* HfO2 (space group Pca2_1, no. 29), Si on the Hf site complexed with interstitial O (Si_Hf–O_i), in its lowest form at each charge: DD-r2SCAN (remark: not checked against measurements) ΔV_rel (q = -2, EF = EV) 8.0 Å³, defect relaxation volume in charge state -2 at EF = E_CBM 4.4 Å³, biaxial strain coefficient of the formation energy ((001) plane, tensile strain positive) in charge state -2, Fermi energy at the valence-band maximum -5 meV/%, strain derivative of the defect formation energy under uniaxial tension along [100], charge state -2, Fermi level at the VBM -3 meV/%
* tetragonal (P42/nmc) Hf0.5Zr0.5O2 doped with 6.25 at.% Ge (cation basis), clamped to the polar phase's (111) plane at +3% biaxial strain, in its own lowest orientation, one quasi-random Hf15Zr15Ge2O64 cell: r2SCAN+rVV10 (remark: the tetragonal cell is distorted, and is tetragonal only on average) mean Bader charge on Ge atoms 2.49 e, mean Bader charge on Hf atoms 2.73 e, mean Bader charge on Zr atoms 2.70 e, mean Bader charge on O atoms -1.35 e
* scission of chemisorbed RuO2 into adsorbed RuO and adsorbed O on CsCl-type RuSi(110) with Ru/Si termination: r2SCAN+rVV10//rev-vdW-DF2 (remark: the same calculation in rev-vdW-DF2 missed its lab check; the surface itself rearranges; the barrier may be too low, as DFT didn't follow the whole path; the barrier may be far too high, as the path may not begin at the reactant's lowest pose) intrinsic activation energy of the surface step, from the adsorbed reactant 1.15 eV
* *SiH3 → *SiH2 + *H on Mo3Si(110) (Si-terminated): r2SCAN+rVV10//rev-vdW-DF2 (remark: the same calculation in rev-vdW-DF2 missed its lab check; the top lies below the separated reactants or products) intrinsic activation energy of the surface step, from the adsorbed reactant 0.12 eV
* gaseous CuCp2, name: bis(cyclopentadienyl)copper: ωB97M-V//ωB97X-D3(BJ) ΔE for anion relaxation from the neutral geometry to a rearranged structure -0.55 eV
* bare m-ZrO2(-111) surface, surface Zr atom (bonded to 6 O and 2 H, and to B of the adsorbate; 1.3 Å below the adsorbate-free surface's top heavy atom) beside reacted B2H6 (rearranged), coverage 0.75 per nm²: PBEsol ΔSCF on r2SCAN+rVV10 geometries (remark: its lab check passed, but had no case like this; other products may be lower; less sure for a transition metal in a compound) EB(Zr 3d5/2) − EB(substrate Zr 3d5/2) 0.04 eV
* GaAs (F-43m) with Cd on 1.56% of the Ga sites (3.4×10²⁰ cm⁻³), periodic array of neutral dopants, at the undoped r2SCAN lattice, no spin-orbit coupling: TASK on r2SCAN geometries (remark: not checked against measurements) folding-corrected band slope dE/dk at the Fermi surface relative to the undoped band's 0.94, retained spectral weight (unfolded band, Fermi surface) 86 %, projection of the band onto Cd atoms at the Fermi surface 3.0 %, projected weight of the undoped band on the atom to be replaced, at the Fermi surface 0.4 %
* methylated amorphous SiO2 as a model for SiOCH, with 2.8 Si–CH3 nm⁻² and 1.4 OH nm⁻², reaction Ru(tmm)(CO)3 → Ru(tmm)(CO)2* + CO (Ru(tmm)(CO)3 = tricarbonyl(trimethylenemethane)ruthenium) at a full inhibitor layer of acetic acid (bound by AcOH + OH* → C2H3O2* + H2O; 0.7 per nm²), 1.45 nm² cell, gas at 10 Pa: transition-state theory on ωB97M-V//r2SCAN+rVV10 (remark: not checked against measurements; one patch of a glass that a learned potential made; the slab may have a lower form; with estimated vibrations) EA (Arrhenius) for volatile product desorption at 250 °C 0.13 eV, log10[k_des(product) (s⁻¹)] at 250 °C 12.8
* perovskite modification of BaTiO3, (001) film at -1% biaxial strain, space group Cm, pseudocubic axes a ≤ b, single domain at 0 K and fixed strain: r2SCAN+rVV10 with PBEsol's Born charges and ε∞ (remark: this method missed its lab check; functionals give different space groups; the cell is polar, so this may be a frozen ferroelectric's response; r2SCAN+rVV10 missed a lab check of how strain shifts anatase's soft mode) field-induced polarization perpendicular to the film at 1 MV/cm, for the softer field polarity 2.59 μC cm⁻², out-of-plane energy storage density at 1 MV/cm (softer polarity) 1.31 J/cm³
* chlorine incorporated in place of oxygen in an amorphous oxide of In, Ga and Zn in the atomic ratio 10:1:1, Fermi level at the conduction band minimum, against ½Cl2 and ½O2: HSE06 (relaxed in HSE06) (remark: a learned potential made the glass; not checked against measurements; some sites trap no further electrons) site-to-site standard deviation of the formation energy in charge state +1 0.65 eV
* Si(100)-(2×1), with one H on each dimer atom, reaction Si-H* + MoO2Cl2 → Si-Cl* + MoHO2Cl at a full inhibitor layer of butylphosphonic acid (bound by BuPO3H2 + H* → PC4H10O3* + H2; 5.1 per nm²), less one molecule per cell,, 1.18 nm² cell, gas at 10 Pa: transition-state theory on rev-vdW-DF2//r2SCAN+rVV10 (remark: not checked against measurements; from a constrained structure, not a true saddle; with estimated vibrations) activation energy for reaction out of the adsorbed state from the Arrhenius equation at 400 °C 1.59 eV, common logarithm of the forward reaction rate coefficient (per second, from the adsorbed state) at 400 °C 1.3, log10 of the reverse rate constant in s⁻¹ at 400 °C 5.1, log10 of the probability of reaction per gas-surface collision at 400 °C -11.6
* clean Si(001)-2×1, strained by −1.5% in its plane, neutral C atom on Si's site, 2.29 nm² cell: r2SCAN+rVV10 (remark: its k-points omit Γ, so the gap may be too wide) highest occupied level of the slab (with C in the top atomic layer, relative to vacuum) -5.27 eV, lowest unoccupied level of the slab (with C in the top atomic layer, relative to vacuum) -4.66 eV, highest occupied level of the slab (with C in the second atomic layer, relative to vacuum) -5.31 eV, lowest unoccupied level of the slab (with C in the second atomic layer, relative to vacuum) -4.73 eV
* gas-phase reaction Zr(MeCp)2Me(OMe) + NH3 → Zr(MeCp)2(NH2)(OMe) + CH4: transition-state theory on CCSD(T)//PBE0-D3(BJ) (remark: not checked against measurements; the barrier from the reactants' complex may be much higher) log10 of the pseudo-first-order rate coefficient (s⁻¹) at 200 °C under 100 Pa of the co-reactant -8.5, log10 of the pseudo-first-order rate coefficient (s⁻¹) at 300 °C under 100 Pa of the co-reactant -6.6, log10 of the pseudo-first-order rate coefficient (s⁻¹) at 400 °C under 100 Pa of the co-reactant -5.3
* Ge(100) slab with O surface coverage of 3.1 atoms per square nanometre, built from the bare p(2×2) surface with buckled dimers, removal of one surface atom as GeO(g), 1.28 nm² cell: RPBE//r2SCAN+rVV10 (remark: not checked against measurements; a rebuilt layer, which a real surface needn't reach; an upper bound) lowest-energy removal cost among the sites examined, any ligands taken off the surface 1.70 eV
* Ru2Al3 (space group I4/mmm, no. 139), 0.2 at.% excess Al: r2SCAN + transition-state theory with r2SCAN vibrations (remark: this method missed its lab check on diffusion in compounds; uses lower magnetic states in which it wasn't relaxed; a lower path may exist) Ea of Ru net-transport diffusivity (not tracer) at 300 °C, ∥ c 3.91 eV, log10 of the mass-transport (non-tracer) diffusion coefficient of Ru along the c axis in cm²/s at 100 °C -55.9, log10 of the mass-transport (non-tracer) diffusion coefficient of Ru along the c axis in cm²/s at 300 °C -37.4, log10 of the mass-transport (non-tracer) diffusion coefficient of Ru along the c axis in cm²/s at 400 °C -32.3, pre-exponential factor of the net-transport (non-tracer) diffusion coefficient of Ru along the c axis 0.001 cm²/s, activation volume ΔV* of the net-transport diffusion coefficient of Ru along c (not the tracer coefficient) 0.86 atomic volumes
* Al-rich antiphase boundary on (1 1 1) with displacement vector 1/2[1 0 0] in fluorite PtAl2: r2SCAN + Landauer transport (remark: this method missed its lab check on pure metals' clean boundaries) specific resistance 0.592 fΩ m², mean electron reflectivity 35.5 %, Landauer conductance per unit cross-sectional area 0.5990 ×10¹⁵ S/m²
* near-interface V_O at the 4H-SiC(11-20)/SiO2 interface, 0.0 Å into the amorphous SiO2 from interface 1, total charge 0, reaction: Si-Si + H2 → Si-H + H-Si: RPBE (remark: one path at one site in one model; may include a change elsewhere in the stack; the reactants have a lower arrangement; not checked against measurements) forward activation energy 1.72 eV, reaction energy, ΔE 0.06 eV
* wurtzite-type AlN with lithium substituted on 4.17% and hafnium on 8.33% of the cation sites, stress-free, one quasi-random Al42Hf4Li2N48 cell: r2SCAN+rVV10 crystallographic density 4.077 g/cm3, effective polar phonon frequency (⊥ c) 648 1/cm, effective polar phonon frequency (∥ c) 565 1/cm
* the reaction BH2* → BH* + H* on Ru(0001): RPBE//rev-vdW-DF2 (remark: not checked against measurements) ΔrE for separately adsorbed species -0.07 eV
* Ge_3≡Ge• + F near the Al2O3/Ge(001) interface, 0.5 Å into the Ge from interface 2, the lower (001) face of Ge against Al2O3: HSE06 (remark: one site in one model; the site was built around H, so may be tight; a lower structure may be missing; the defect moves or rebonds away from this site; not checked against measurements) passivation reaction energy referenced to molecular F2 (EF at Ge mid-gap, negative = exothermic) -3.28 eV, reaction energy ΔE of defect + HF → passivated defect + 1/2 H2 (Fermi level at Ge midgap, negative when exothermic) -0.37 eV
* pristine RuAl(110), surface Ru atom (bonded to 6 Al and 4 Ru, and to N of the adsorbate; 0.1 Å above the adsorbate-free surface's top heavy atom) beside reacted Sn(NMe2)4 (split into C6H18N3Sn (on Al and Ru) and C2H6N (on Al and Ru)), coverage 1.00 per nm²: PBEsol ΔSCF on r2SCAN+rVV10 geometries (remark: its lab check passed, but had no case like this; its calibration, in a metal, may not carry over; other products may be lower) binding energy Eb of the ruthenium 3d5/2 level with respect to the Fermi energy after calibration to one experimental line 278.75 eV
* In2O3 in the amorphous phase, O atom (bonded to 3 In; 1.68 Å from the defect) at interstitial H (charge -1; as a hydroxyl; nearest metals In at 2.6 Å, In at 2.6 Å, In at 2.8 Å, In at 2.9 Å and In at 3.0 Å): r²SCAN (remark: not checked against measurements; a learned potential made the glass; it may ionize in a larger cell; metals trap two of the electrons, and in HSE06 such forms are almost never as stable as charge +1; includes a lasting rearrangement of the glass; without the cell's charged background, about 0.2 eV higher per unit of positive charge; with the core hole its sign may differ) O 1s binding energy shift in the initial-state approximation, relative to the O mean in the pristine film 0.32 eV, O 1s binding energy shift in the initial-state approximation, relative to the same atom without the defect 0.36 eV
* clean W(110), tetrakis(dimethylamido)hafnium adsorbed on a full inhibitor layer of 1,3-dimethylimidazol-2-ylidene (bound by IMe → C5H7N2* + ½ H2; 3.4 per nm²), less one molecule per cell,, 1.48 nm² cell: r2SCAN+rVV10 (remark: not checked against measurements) E_ads of the molecule (negative = bound) -1.03 eV
* O⁺ fragment ion production via e⁻ + NbO(OH)3 → Nb(OH)3 + O⁺ + 2e⁻ in the gas phase: r2SCAN-D4//ωB97X-D3(BJ) (remark: not checked against measurements; a ground state's spin is unsure) thermochemical threshold at 0 K 21.95 eV
* the reaction Mo(N(CH3)2)2* + H* → Mo(N(CH3)2)* + HN(CH3)2* on Si-terminated hexagonal MoSi2(10-11): harmonic transition-state theory on r2SCAN+rVV10//rev-vdW-DF2 (remark: the same calculation in rev-vdW-DF2 missed its lab check on barriers; a lower path, on which other bonds change too, may exist) log10 k_fwd (s⁻¹ per site, unit coverages) at 200 °C -3.8, log10 k_fwd (s⁻¹ per site, unit coverages) at 300 °C -0.7, log10 k_fwd (s⁻¹ per site, unit coverages) at 400 °C 1.6, log10 of the reverse reaction rate per site in s⁻¹ at unit coverages and 300 °C -0.9
* gaseous Pt(SiCl2CH3)(MeCp)(CH3)2: ωB97X-D3(BJ) μ_tot 3.18 D
* the reaction Ni(tmeda)Cl2(g) + Si2H6(g) → NiSi(s) + tmeda(g) + SiCl2(g) + 3 H2(g), tmeda: tetramethylethylenediamine: RPBE//rev-vdW-DF2 (remark: this method missed its lab check, putting depositions too far uphill) ΔEel for the reaction -0.82 eV, ΔG at 200 °C with each gas at 1 bar -2.96 eV, ΔG at 300 °C with each gas at 1 bar -3.35 eV, ΔG at 400 °C with each gas at 1 bar -3.74 eV
* β-Ga2O3, P on the Ga site (P_Ga), tetrahedral Ga site, charge +2, no free-carrier scattering, 1e20 defects/cm³, averaged over directions: HSE06 (partly with r2SCAN force constants) + T-matrix and Boltzmann transport (remark: the same calculation in r2SCAN missed its lab check on dopants that give free carriers; the defect's scattering is probably a little low) lattice thermal conductivity at 300 K with a boundary scattering length of 20 nm 4.84 W m⁻¹ K⁻¹, lattice thermal conductivity at 300 K with a boundary scattering length of 100 nm 7.45 W m⁻¹ K⁻¹, lattice thermal conductivity at 300 K with a boundary scattering length of 1000 nm 11.2 W m⁻¹ K⁻¹
* dissociative electron attachment to gas-phase ReF4 yielding ReF3⁻ + F: ωB97M-V//ωB97X-D3(BJ) (remark: not checked against measurements) thermochemical threshold at 0 K 2.68 eV
* gaseous AlI3: ωB97X-D3(BJ) μ_tot 0.01 D
* a-Ga-Zn-O (cation ratio Ga:Zn = 5:1), O atom (bonded to 3 Ga; 3.93 Å from the defect) at an O vacancy (charge 0; the missing O was bonded to 3 Ga; nearest metals Ga at 1.5 Å, Ga at 1.6 Å, Ga at 2.2 Å, Ga at 3.4 Å and Ga at 3.7 Å): LAK on r2SCAN geometries (remark: such values missed their lab check; a learned potential made the glass) ¹⁷O QCC (C_Q) 4.39 MHz
* single adatom of Ru on Cu(111) with one quarter of its top-layer sites taken by Zr: GGA-PBEsol (remark: not checked against measurements; the adatom is metastable, as it's lower once it enters or rearranges the surface; the added element's arrangement is assumed) adatom migration barrier for hopping in the most favorable direction 0.336 eV, surface exchange barrier 0.675 eV